Relaxed structures from a DFT study of F on O's site next to Sr on Zr's site in ZrO2 (P21/c); on the O site with 3 Zr at a mean 2.09 Å

They can include metastable forms, forms that only their symmetry keeps from distorting, and reference structures, such as a clean host or a free molecule. Many lattices were held, and may come from another functional. Learned potentials proposed many of the starting structures, and made any amorphous part.

A supercell with the defect (1 F, 95 O, 1 Sr and 47 Zr atoms, net moment 1 μB), relaxed in HSE06:
144
Lattice="-4.2917 -10.4497 -5.2508 4.2917 -10.4497 5.2508 -11.1685 5.2249 5.2802" pbc="T T T"
Zr -3.378 -10.219 -3.726
O -4.964 -9.129 -2.701
O -4.518 -11.81 -2.45
O -4.498 -6.598 -2.503
O -2.633 -14.796 -1.814
O -7.78 -9.568 -1.834
O -2.612 -9.542 -1.844
O -2.643 -4.321 -1.835
Zr -6.062 -10.669 -1.508
Zr -6.091 -5.494 -1.536
Zr -3.822 -13.286 -1.071
Zr -8.979 -8.067 -1.082
Zr -3.822 -8.071 -1.085
O -2.072 -17.445 -0.813
O -7.255 -12.169 -0.795
O -2.135 -12.156 -0.781
O -7.254 -6.98 -0.792
O -12.417 -6.936 -0.769
O -2.113 -6.927 -0.775
O -0.225 -9.181 -0.157
O -5.39 -14.409 -0.106
O -0.242 -14.38 -0.127
O -10.539 -9.181 -0.097
O -5.373 -9.19 -0.095
O -10.508 -3.956 -0.101
O -5.427 -3.986 -0.122
O -0.255 -3.951 -0.112
O -0.092 -19.463 0.036
O -10.078 -6.499 0.14
O -4.928 -6.506 0.121
O -4.934 -11.721 0.153
O -3.068 -13.954 0.821
O -8.202 -8.733 0.809
O -3.028 -8.742 0.801
O -13.244 -3.558 0.812
O -8.21 -3.479 0.834
O -3.076 -3.523 0.786
Zr -1.286 -18.076 1.12
Zr -1.354 -12.859 1.09
Zr -6.502 -12.841 1.114
Zr -11.648 -7.619 1.114
Zr -6.49 -7.624 1.115
Zr -1.348 -7.58 1.077
Zr -11.623 -2.392 1.136
Zr -6.509 -2.374 1.13
Zr -1.305 -2.441 1.182
Zr 0.906 -10.29 1.376
Zr 0.926 -15.442 1.511
Zr -9.394 -5.009 1.542
Zr -4.258 -5.008 1.528
Zr 0.935 -5 1.522
Zr -4.241 0.218 1.534
Zr -4.261 -15.442 1.568
Zr -9.398 -10.23 1.552
Zr -4.234 -10.238 1.55
O -2.553 -16.574 1.828
O -2.528 -11.346 1.848
O -7.664 -6.098 1.815
O -2.541 -6.117 1.841
O -7.688 -0.868 1.842
O -2.518 -0.901 1.791
O -7.682 -11.347 1.851
O -12.844 -6.138 1.868
O -0.695 -14.386 2.503
O -5.811 -14.315 2.529
O -0.694 -9.158 2.478
O -10.966 -9.093 2.532
O -5.797 -9.105 2.524
O -10.944 -3.88 2.527
O -5.808 -3.874 2.505
O -0.659 -3.89 2.523
O -5.817 1.347 2.531
O -0.225 -11.877 2.721
O -5.344 -6.573 2.743
O -5.356 -17.02 2.776
O -5.348 -11.784 2.775
O -10.493 -11.722 2.787
O -10.501 -6.564 2.751
O -0.23 -6.568 2.764
O -10.506 -1.338 2.784
O -5.363 -1.332 2.754
O -8.615 -14.776 3.445
O -8.622 -9.556 3.423
O -3.46 -9.559 3.443
O 1.152 -9.595 3.361
O -3.488 -4.326 3.417
O -8.651 0.914 3.442
O -3.494 -14.794 3.452
O -8.637 -4.346 3.452
Zr -6.906 -10.66 3.745
Zr -1.746 -10.687 3.742
Zr -12.084 -5.456 3.722
Zr -6.911 -5.449 3.731
Zr -1.805 -5.432 3.741
Zr -12.076 -0.207 3.749
Zr -6.937 -0.201 3.739
Zr -6.926 -15.889 3.755
Zr -12.058 -10.654 3.758
Zr 0.341 -13.381 4.137
Zr -9.779 -13.254 4.185
Zr -4.677 -13.273 4.177
Zr -9.812 -8.065 4.155
Zr -4.674 -8.055 4.162
Zr -9.815 -2.832 4.168
Zr -4.685 -2.828 4.164
Zr -9.866 2.436 4.163
Zr 0.416 -7.917 4.267
O -8.085 -6.98 4.41
F 2.113 -12.325 4.461
O -2.945 -12.178 4.47
O -8.095 -12.139 4.498
O -2.956 -6.949 4.471
O -8.113 -1.712 4.46
O -6.233 -9.178 5.148
O -6.243 -3.95 5.123
O -1.108 -9.167 5.172
O -10.977 -6.517 5.338
O -5.777 -6.478 5.341
O -10.937 -11.657 5.399
O -5.766 -11.711 5.399
O -0.617 -11.735 5.368
O -0.658 -6.476 5.413
O -10.939 -1.262 5.405
O -5.78 -1.263 5.385
O -10.945 3.876 5.512
O -9.055 -8.759 6.036
O 1.278 -8.751 6.036
O -3.9 -3.51 6.036
O -3.931 -8.711 6.073
O -9.059 -3.502 6.085
O -9.061 1.703 6.069
Zr -7.336 -7.595 6.357
Zr -2.234 -7.62 6.396
Zr -7.33 -2.368 6.364
Zr -5.124 -10.212 6.808
Zr -5.113 -5.004 6.798
O -8.63 -6.163 6.93
O -8.556 -11.36 7.129
O -3.366 -6.086 7.093
O -8.541 -0.888 7.112
O -6.542 -3.737 7.721
O -6.714 -9.126 7.785
O -6.119 -6.631 7.917
Sr -7.848 -5.279 9.017
